First-principles data

When W2HfTiO8 in Cmm2 is calculated with PET-OMat-S (machine-learned potential) (remark: doubtful: it relaxed to a cell whose proportions differ from the given one's by over 8%), the highest zone-centre vibration of the computed cell is 747.2 cm⁻¹ and the energy of mixing from WTiO4 and WHfO4 in the P-421m structure is 4.822 meV/atom. We ran optB86b-vdW on the (0 0 1) face of ullmannite-type PdSbTe (t_film = 13.3 Å) (remark: doubtful: it includes the strain energy of another functional's geometry) and found that its surface energy is 0.67 J/m². We ran WC on a neutral missing ruthenium atom (v_Ru) (site 2 of 3) in Ru5CuAl6 in Cmmm (24-site supercell) and found that its density of states within about 0.4 eV of the Fermi level is 0.410 states/eV per atom. When AlTaTe4 in P2/m is calculated with PBE+D3(BJ), the formation energy is -0.26 eV per atom.